compound  space group  case  theory  remark  result
MgZn₃Se₄  P-43m  Pt substituting for Zn (Pt_Zn), an ordered alloy  r2SCAN with HSE06 band edges  -  highest stable charge state 1 e
HfZrO₄  P2₁  S substituting for O (S_O), an ordered alloy, on the 2a site with 2 Zr + 1 Hf + 1 O neighbours at a mean 2.21 Å  HSE06  a further charge may be stable; a charge may not be stable  highest stable charge state 6 e
cuprite (Cu₂O)  -  interstitial Mn atom (Mnᵢ)  HSE06  a lower state may be missing; this method missed its lab check  highest stable charge state 2 e
InAl₃P₄  P-43m  Si substituting for In (Si_In), an ordered alloy  HSE06  this method missed its lab check  highest stable charge state 1 e; lowest stable net charge 0.00 e
Ga₇AlAs₈  F-43m  interstitial C atom (Cᵢ), an ordered alloy  HSE06  a lower state may be missing; this method missed its lab check  highest stable charge state 1 e; lowest stable net charge -1 e
zinc-blende CdS  F-43m  Rh on Cd's site  HSE06  a charge may not be stable  highest stable charge state 2 e
MgZnSe₂  P-4m2  Na substituting for Zn (Na_Zn), an ordered alloy  DD-RSH-CAM  a charge may not be stable; a lower state may be missing; a further charge may be stable; this method missed its lab check  highest stable charge state 2 e
ScAl₇N₈  Cm  Mn substituting for Al (Mn_Al), an ordered alloy, on the 2a site with 4 N neighbours at a mean 1.91 Å  HSE06  this method missed its lab check  highest stable charge state 2 e; lowest stable net charge -1 e
luzonite-type Ga₃AlAs₄  -  Li substituting for Ga (Li_Ga), an ordered alloy  HSE06  -  highest stable charge state 0.00 e; lowest stable net charge -2 e
inverse spinel Zn₂SnO₄  P4₁22  P substituting for Sn (P_Sn)  HSE06  this method missed its lab check  highest stable charge state 1 e; lowest stable net charge 0.00 e
rhombohedral BaTiO₃  -  interstitial Au atom (Auᵢ)  r2SCAN with HSE06 band edges  a lower state may be missing; a further charge may be stable  highest stable charge state 3 e; lowest stable net charge 1 e
cubic La2O3  Ia-3  F on O's site  r2SCAN with HSE06 band edges  a further charge may be stable; this method missed its lab check  highest stable charge state 1 e; lowest stable net charge 0.00 e
MgZn₇Se₈  F-43m  Au substituting for Mg (Au_Mg), an ordered alloy  HSE06  -  highest stable charge state 1 e; lowest stable net charge -1 e
CaF2  Fm-3m  Pb on Ca's site  DD-RSH-CAM  a further charge may be stable  highest stable charge state 2 e; lowest stable net charge -4 e
Zn₄SeS₃  P-43m  interstitial Ru atom (Ruᵢ), an ordered alloy  r2SCAN with HSE06 band edges  a lower state may be missing  highest stable charge state 2 e; lowest stable net charge -1 e
CH-substituted 1T-ZrS₂ single layer, CH on the S sublattice, free-standing  -  -  HSE06  -  most positive stable charge state 1 e; lower end of the range of stable charges -1 e
Ge₄SeS₃  P-1  Bi substituting for S (Bi_S), an ordered alloy, on the 2i site with 3 Ge neighbours at a mean 2.43 Å  r2SCAN+rVV10 with HSE06 band edges  this method missed its lab check  highest stable charge state 1 e; lowest stable net charge -1 e
alpha-TeO₂  -  Se substituting for O (Se_O)  r2SCAN with HSE06 band edges  a further charge may be stable  highest stable charge state 4 e; lowest stable net charge -2 e
Al7BN8  Cm  Pd on Al's site, an ordered alloy, on the 4b site with 4 N neighbours at a mean 1.90 Å  HSE06  -  highest stable charge state 3 e; lowest stable net charge -3 e
zinc-blende BP  F-43m  Rh substituting for B (Rh_B)  r2SCAN with HSE06 band edges  -  highest stable charge state 2 e
rhombohedral Bi₂Se₃  R-3m  interstitial F atom (Fᵢ)  HSE06  a lower state may be missing; this method missed its lab check  highest stable charge state 1 e; lowest stable net charge -1 e
rutile MgF₂  -  Rh substituting for Mg (Rh_Mg)  DD-RSH-CAM  a further charge may be stable; the carriers may be the host's own; a charge may not be stable  highest stable charge state 2 e
Al8SbAs7  F-43m  Rh on Al's site, an ordered alloy, on the 16e site with 3 As + 1 Sb neighbours at a mean 2.49 Å  HSE06  -  highest stable charge state 1 e; lowest stable net charge -1 e
Al4Sb3As  P-43m  C on As's site, an ordered alloy  r2SCAN+rVV10 with HSE06 band edges  this method missed its lab check  highest stable charge state 0.00 e; lowest stable net charge -1 e
ferroelectric SrBi₂Ta₂O₉  -  Cr substituting for Bi (Cr_Bi)  HSE06  a further charge may be stable; this method missed its lab check  highest stable charge state 3 e; lowest stable net charge -1 e
MgZnO₂  Pmc2₁  Y substituting for Mg (Y_Mg), an ordered alloy  HSE06  a further charge may be stable; this method missed its lab check  highest stable charge state 1 e; lowest stable net charge 0.00 e
In₃AlAs₄  P-43m  Mn substituting for In (Mn_In), an ordered alloy  DD-RSH-CAM  this method missed its lab check  highest stable charge state 0.00 e; lowest stable net charge -1 e
InAl3As4  P-43m  K on Al's site, an ordered alloy  HSE06  a further charge may be stable  highest stable charge state 1 e; lowest stable net charge -2 e
zircon (ZrSiO₄)  -  P substituting for O (P_O)  HSE06  not checked against measurements  highest stable charge state 7 e; lowest stable net charge -1 e
MgAl2O4 spinel  Fd-3m  interstitial Ar  HSE06  a lower state may be missing; the carriers may be the host's own; a charge may not be stable; a further charge may be stable; this method missed its lab check  highest stable charge state 2 e
galena (PbS)  Fm-3m  Au on Pb's site  r2SCAN+rVV10 with HSE06 band edges  this method missed its lab check  highest stable charge state 0.00 e; lowest stable net charge -1 e
gamma-InSe  R3m  interstitial Co  HSE06  a lower state may be missing; a charge may not be stable; a further charge may be stable; this method missed its lab check  highest stable charge state 2 e